Calculated properties

r²SCAN run on MnPd6Sb2 in C2/m finished: average partial charge on manganese by Bader partitioning = 0.93 e, average partial charge on palladium by Bader partitioning = -0.31 e, average partial charge on antimony by Bader partitioning = 0.47 e
r²SCAN run on AlAuPd6 in P4/mmm finished: average partial charge on palladium by Bader partitioning = -0.28 e, average partial charge on gold by Bader partitioning = -0.18 e, average partial charge on aluminum by Bader partitioning = 1.83 e
r²SCAN run on Fe2P2Sr in I4/mmm finished: average partial charge on strontium by Bader partitioning = 1.44 e, average partial charge on iron by Bader partitioning = 0.49 e, average partial charge on phosphorus by Bader partitioning = -1.21 e
r²SCAN run on HfOSe in P213 finished: average partial charge on hafnium by Bader partitioning = 2.45 e, average partial charge on oxygen by Bader partitioning = -1.34 e, average partial charge on selenium by Bader partitioning = -1.10 e
r2SCAN+U run on AsCdCuHO5 in Pnma finished: average partial charge on copper by Bader partitioning = 1.30 e, average partial charge on cadmium by Bader partitioning = 1.41 e, average partial charge on hydrogen by Bader partitioning = 0.65 e, average partial charge on arsenic by Bader partitioning = 2.79 e, average partial charge on oxygen by Bader partitioning = -1.23 e
r²SCAN run on BaMg12 in I4/mmm finished: average partial charge on barium by Bader partitioning = 1.03 e
r²SCAN run on B2Ni4Ta in Cmmm finished: average partial charge on tantalum by Bader partitioning = 1.73 e, average partial charge on nickel by Bader partitioning = -0.13 e, average partial charge on boron by Bader partitioning = -0.61 e
r2SCAN+rVV10 run on C24H35I2NO5 in P1 finished: average partial charge on carbon by Bader partitioning = 0.21 e, average partial charge on hydrogen by Bader partitioning = 0.07 e, average partial charge on oxygen by Bader partitioning = -1.15 e, average partial charge on nitrogen by Bader partitioning = -0.93 e, average partial charge on iodine by Bader partitioning = -0.30 e